DFT results

CsTaSe$_{3}$ in P6$_{3}$mc by PET-OMat-S (machine-learned potential) -> E$_{f}$ -1.00 eV/atom
Ba2TaSnO6 in R-3m, 2 + 2 superlattice by DFT (LDA) (remark: doubtful: it includes the strain energy of another functional's geometry) -> E$_{f}$ -2.94 eV/atom
PbSb2Te4, sheet by DFT-PBE (remark: doubtful: it includes the strain energy of another functional's geometry) -> E$_{f}$ -0.19 eV/atom
AgAuCuIn in Pmm2, 1/1 superlattice by MS2 (remark: doubtful: it includes the strain energy of another functional's geometry) -> E$_{f}$ -0.03 eV/atom
Ag$_{2}$InGaSe$_{4}$ in I$\bar{4}$, 1/1 superlattice by DFT-r2SCAN -> E$_{f}$ -0.54 eV/atom
InAlAsBi in Pmm2 by DFT-PBEsol -> E$_{f}$ -0.07 eV/atom
MgCdGe$_{2}$As$_{4}$ in I$\bar{4}$, 1/1 superlattice by DFT-PBE -> E$_{f}$ -0.19 eV/atom
wurtzite aluminum antimonide by PET-OMat-S (machine-learned potential) -> E$_{f}$ -0.14 eV/atom [observed: AlSb (cubic, F-43m): formation enthalpy -50.2 kJ/mol (298 K)]
platinum diselenide (PtSe$_{2}$), isolated sheet by PBE+D3(BJ) -> E$_{f}$ -0.22 eV/atom
RbAgY$_{2}$F$_{8}$ in P2/m, 1/1 superlattice by DFT-PBE (remark: doubtful: it includes the strain energy of another functional's geometry) -> E$_{f}$ -3.39 eV/atom
L10 NiPd, 1/1 superlattice by DFT-PBEsol -> E$_{f}$ 0.04 eV/atom
AlW$_{2}$ in Fmmm by vdW-DF-cx (remark: doubtful: it includes the strain energy of another functional's geometry) -> E$_{f}$ 0.03 eV/atom
Li$_{6}$O$_{2}$BrCl in P4/mmm, 2/2 superlattice by MACE-MPA-0 (machine-learned potential) -> E$_{f}$ -1.84 eV/atom
ZrTiSi$_{2}$ in Pmn2$_{1}$ by PET-OMat-S (machine-learned potential) -> E$_{f}$ -0.84 eV/atom
Bi$_{2}$SeTe$_{2}$, isolated sheet by r2SCAN+D3(BJ) -> E$_{f}$ -0.24 eV/atom
Ga$_{4}$PAs$_{2}$Sb in Amm2 by DFT-r2SCAN -> E$_{f}$ -0.37 eV/atom
InScGaAlO$_{6}$ in R3, 2/2 superlattice by DFT-PBEsol -> E$_{f}$ -2.50 eV/atom
Ti2AlBi in Pmma by SCAN (remark: doubtful: it includes the strain energy of another functional's geometry) -> E$_{f}$ -0.16 eV/atom
WMoSe$_{2}$S$_{2}$ in P$\bar{6}$m2, 4/4 superlattice by DFT (LDA) -> E$_{f}$ -0.85 eV/atom
Li$_{4}$BaNaSi$_{2}$ in P2$_{1}$/m, 2/2 superlattice by DFT-PBE -> E$_{f}$ -0.15 eV/atom
PbSnSeS in P4/mmm by PW91 (remark: doubtful: it includes the strain energy of another functional's geometry) -> E$_{f}$ -0.54 eV/atom
Hf3ZrSiCN2 in Pm, 1 + 1 superlattice by LAK (remark: doubtful: it includes the strain energy of another functional's geometry) -> E$_{f}$ -1.05 eV/atom
CsLu$_{2}$CAs in P4mm by PET-OMAD-S (machine-learned potential) -> E$_{f}$ -0.33 eV/atom
cesium selenide (Cs$_{2}$Se) in Fm$\bar{3}$m by DFT-PBE -> E$_{f}$ -1.09 eV/atom
Sc2AlN3 in I4/mmm by DFT-PBEsol -> E$_{f}$ -1.74 eV/atom
infinite-layer SrCoO$_{2}$ by DFT-PBE -> E$_{f}$ -1.81 eV/atom
ScInB$_{2}$N$_{4}$ in P3m1, 2/2 superlattice by PET-OMAD-S (machine-learned potential) -> E$_{f}$ -0.39 eV/atom
Pd$_{2}$SnGe in Pmn2$_{1}$ by DFT-PBE (remark: doubtful: it includes the strain energy of another functional's geometry) -> E$_{f}$ -0.48 eV/atom
TaNb5C3N3 in P-62m, 2 + 2 superlattice by DFT-r2SCAN -> E$_{f}$ -0.99 eV/atom
ZrTiMo$_{2}$N$_{4}$ in Pmm2, 1/1 superlattice by DFT (LDA) -> E$_{f}$ -1.32 eV/atom
MnFeCo$_{4}$Ni$_{2}$ in P3m1, 1/1 superlattice by SevenNet-0 (machine-learned potential) -> E$_{f}$ 0.05 eV/atom
NaAgO in P-42m, 2 + 2 superlattice by DFT-PBEsol -> E$_{f}$ -0.62 eV/atom